Simulation summary

Os₂MgO₆ (space group No. 136) was studied in DFT (r2SCAN), where its shortest Os–O distance equals 1.93 angstrom and its shortest Mg–O distance equals 2.07 angstrom.